First-principles data

formula; symmetry; system; method; result
NbGa3; I4/mmm; -; r2SCAN meta-GGA; "density 8.00 g/cm³; cohesive energy 4.08 eV/atom; states at Fermi level 0.147 per eV per atom"
In3Ca2; P4/mbm, No. 127; -; r2SCAN meta-GGA; "density 4.88 g/cm³; cohesive energy 2.76 eV/atom; states at Fermi level 0.694 per eV per atom"
Ga4Hf; C2/m, No. 12; NSP calculation; DFT (PBE); "density 8.66 g/cm³; cohesive energy 3.65 eV/atom; states at Fermi level 0.32 per eV per atom"
Ag3SBr (silver sulfide bromide); Pm-3m, No. 221; -; r2SCAN+rVV10; "density 6.39 g/cm³; energy above competing phases 74 meV/atom; cohesive energy 2.98 eV/atom"
MnPa2O6; P-3m1; -; r2SCAN+U; "density 8.84 g/cm³; energy above competing phases 56 meV/atom"
CoNaKO3; Cmcm, No. 63; -; r2SCAN+U; "density 3.42 g/cm³; energy above competing phases 49 meV/atom"
TmIn3; Pm-3m; -; r2SCAN meta-GGA; "density 8.90 g/cm³; energy above competing phases -81 meV/atom; states at Fermi level 0.46 per eV per atom"
HfZrO4 (HZO); Pm, No. 6; -; r2SCAN meta-GGA; "density 8.19 g/cm³; energy above competing phases 37 meV/atom; cohesive energy 7.64 eV/atom"
Fe2MnN3; I-4m2, No. 119; -; r2SCAN meta-GGA; "density 5.32 g/cm³; energy above competing phases 37 meV/atom; cohesive energy 4.75 eV/atom; states at Fermi level 0.22 per eV per atom"
RuRhLa2I2; P-3m1, No. 164; -; vdW-DF-cx; "density 6.58 g/cm³; energy above competing phases 118 meV/atom; states at Fermi level 0.80 per eV per atom"
Cu3Li4PS3; P3m1, No. 156; NSP calculation; r2SCAN meta-GGA; "density 3.25 g/cm³; cohesive energy 3.43 eV/atom; states at Fermi level 0.439 per eV per atom"
LiLuW2O8; I-4; -; r2SCAN meta-GGA; "density 7.90 g/cm³; energy above competing phases 33 meV/atom; cohesive energy 6.39 eV/atom"